We ran r²SCAN with HSE06 band edges on a vacant Nb site (Va_Nb) in CuNbO3 (space group C2/m) (site multiplicity 4, Wyckoff letter h, frac. coords 0 0.2 0.5) and found that its number of unpaired electrons in the -4 charge state is 1 and its number of unpaired electrons in the -5 charge state is 0.00.
When a neutral vacant Zn site (Va_Zn) in SrZn13 (space group Fm-3c) (8b site (0, 0, 0), under Zn-rich conditions) is calculated with r2SCAN meta-GGA, the ΔE_f is -0.13 eV.
We ran r²SCAN with HSE06 band edges on a Pt antisite on the Sm site in BaSm2PtO5 (space group No. 127) (at the chemical potential limit most favorable to the defect) (remark: further charges may be stable) and found that its defect formation energy with E_F halfway between the VBM and CBM is 1.78 eV.
We ran r2SCAN meta-GGA on the (010) facet of CrFeCoGe (space group Imm2) (terminated by CrFeCoGe over CrFeCoGe) and found that its Cr surface-atom displacement along the outward normal, referenced to the slab center is 0.05 angstrom, its Fe surface-atom displacement along the outward normal, referenced to the slab center is 0.05 angstrom, its Co surface-atom displacement along the outward normal, referenced to the slab center is -0.06 angstrom and its Ge surface-atom displacement along the outward normal, referenced to the slab center is 0.04 angstrom.
We ran r2SCAN meta-GGA on a neutral vacant Ir site (Va_Ir) in Ir3S8 (space group R-3) (iridium chemical potential at its upper limit) and found that its defect formation energy without geometry optimisation is 2.37 eV and its change in total magnetic moment is 1 μB.
We ran r2SCAN meta-GGA on the (001) facet of SrPdSn3 (space group I4mm) (terminated by half a plane of Sr over Sn and, on the other side, terminated by half a plane of Sr over Pd) and found that its average surface energy of the two slab faces is 0.81 J m⁻² and its isotropic part of the mean tensile surface stress is 0.0 N/m.
We ran r²SCAN with HSE06 band edges on Nb on the Mg site (Nb_Mg) in Mg2NbN3 (space group C2/c) (remark: further charges may be stable) and found that its number of unpaired electrons in the +3 charge state is 0.00, its number of unpaired electrons in the +2 charge state is 1 and its number of unpaired electrons in the +1 charge state is 2.
When the (001) facet of Ni19Ge12 (space group C2) (terminated by Ni2Ge3 over 3 Ni, Ni2Ge3, 3 Ni and NiGe3) is calculated with r2SCAN meta-GGA, the E_vac − E_F is 4.54 eV.
When H in an interstitial position (H_i) in trigonal selenium (space group P3121) is calculated with HSE06 hybrid DFT, the (+1/0) CTL above the VBM is 0.75 eV, the (+1/0) CTL below the CBM is 0.82 eV, the (0/−1) CTL above the VBM is 0.90 eV and the (0/−1) CTL below the CBM is 0.67 eV.
We ran r²SCAN+rVV10 on the (001) facet of Ba2LaGeSe5 (space group Cmc21) (terminated by half a plane of Ba over Se) and found that its E_vac − E_F is 4.80 eV.
We ran r2SCAN meta-GGA on the (10-10) surface of Ba6PdCu (space group P-31c) (ending in half a plane of Ba4Pd2 over Ba4Cu) and found that its mean in-plane tensile surface stress is 0.1 N/m.
When an O-on-P substitution (O_P) in CaGa2P2 (space group P63/mmc) (defect formation energy minimized over growth conditions) is calculated with r²SCAN with HSE06 band edges (remark: further charges may be stable), the formation energy in the +1 charge state with the Fermi level at the valence band maximum is 2.69 eV, the formation energy in the 0 charge state with the Fermi level at the valence band maximum is 2.51 eV, the formation energy in the -1 charge state with the Fermi level at the valence band maximum is 2.52 eV and the formation energy in the -3 charge state with the Fermi level at the valence band maximum is 3.17 eV.
When a vacant Hf site (Va_Hf) in Ca2HfZrO6 (space group P21/c) is calculated with r²SCAN with HSE06 band edges, the (+4/+3) CTL above the VBM is 0.33 eV, the (+4/+3) CTL below the CBM is 5.53 eV, the (0/−4) CTL above the VBM is 1.79 eV and the (0/−4) CTL below the CBM is 4.06 eV.
We ran HSE06 hybrid DFT on Cl_i diffusion in zircon-type hafnium silicate (q=-1) (remark: In r2SCAN a form with the displaced host atom further from the guest, or the host further rearranged, lies up to 0.6 eV below the lowest compact form; this method missed its lab check) and found that its migration barrier along [0 0 1] is 0.08 eV.
When the (0001) facet of UCuGa (space group P63/mmc) (terminated by CuGa over U and, on the other side, terminated by U over CuGa) is calculated with r2SCAN meta-GGA, the average surface energy of the two slab faces is 1.45 J m⁻² and the isotropic part of the mean tensile surface stress is 1.7 N/m.
We ran HSE06 hybrid DFT on the vacancy–Ca complex (Va_Al–Ca_Al) in α-alumina (remark: Ca_Al–v_Al(+2) can rearrange into a lower defect; the host may rearrange around Ca_Al–v_Al(+2); Ca_Al–v_Al can rearrange into a lower defect; another spin is within 0.1 eV) and found that its magnetic moment (q = +2) is 2 μB.
When a Cl-on-O substitution (Cl_O) in γ-yttrium disilicate (4e site (0.29, 0.55, 0.14)) is calculated with DD-RSH-CAM, the (+1/−1) CTL above the VBM is 6.84 eV and the (+1/−1) CTL below the CBM is 1.90 eV.
We ran r2SCAN meta-GGA on the (20-1) facet of Bi2RuO6 (space group C2/m) (terminated by O over O, O and RuO) and found that its mean in-plane tensile surface stress is 0.4 N/m.
When the (0001) facet of Lu2In (space group P63/mmc) (terminated by half a plane of Lu over LuIn) is calculated with r2SCAN meta-GGA, the surface energy σ is 1.32 J m⁻².
We ran r2SCAN meta-GGA on the (0001) surface of Y3ScAl8 (space group R3m) (ending in Y over Al and Sc) and found that its E_vac − E_F is 3.13 eV.
We ran DD-RSH-CAM on H in an interstitial position (H_i) in Ruddlesden-Popper strontium orthotitanate and found that its (+1/−1) CTL above the VBM is 4.33 eV and its (+1/−1) CTL below the CBM is 0.50 eV.
When a neutral vacant Zn site (Va_Zn) in zincblende zinc sulfide (space group F-43m) (zinc chemical potential at its upper limit) is calculated with r2SCAN meta-GGA, the ΔE_f is 4.65 eV.
We ran PBE0 on the La–Hf complex (La_Zr–Hf_Zr) in monoclinic zirconia (space group P21/c) (remark: the host may rearrange around Hf_Zr–La_Zr(+1); the host may rearrange around La_Zr(+1)) and found that its binding energy (Hf_Zr[0] + La_Zr[+1] ⇌ (Hf_Zr–La_Zr)[+1], isolated defects minus complex) is 0.02 eV.
When tungsten difluoride dioxide (WO2F2) (space group Cmcm) is calculated with HSE06 hybrid DFT, the computed 1L band gap is 4.16 eV.